Computed values

- reaction Ru(acac)2(CO)2* + O* → Ru(acac)(CO)2* + CH3C(O)2CHC(CH3)O* on Ru(10-15) precovered with 5.9 O per nm², 1.69 nm² cell, acac: acetylacetonate: harmonic transition-state theory on r²SCAN+rVV10//rev-vdW-DF2 (remark: the same calculation in rev-vdW-DF2 missed its lab check on clean surfaces' barriers; the layer rearranges into a higher form than its reference, and a lower one may exist; the barrier may be too high, as the path starts above the reactants' lowest state; the saddle has no imaginary mode on a rigid slab; the search may have missed a lower arrangement of the layer; DFT didn't follow the whole path; may be too fast, as any rise to the separated fragments isn't counted) log10(kf/s⁻¹) at 200 °C, per site at unit coverages -12.9, log10(kf/s⁻¹) at 300 °C, per site at unit coverages -8.5, log10(kf/s⁻¹) at 400 °C, per site at unit coverages -5.5